Calculated properties

With DFT (PBEsol), we obtain for Zr₃NbCN₃ (Amm2, No. 38) a θD from elastic constants of 697.0 K. With DFT (PBEsol), we obtain for Na₂Li₂HfO₄ (C2/m, No. 12) a θD from elastic constants of 451.8 K. Calculations on WTi2Pt (P4/mmm) with DFT (PBEsol) yield a θD from elastic constants of 349.7 K. Calculations on WRh (P4/mmm, No. 123) with DFT (PBEsol) yield a θD from elastic constants of 439.0 K.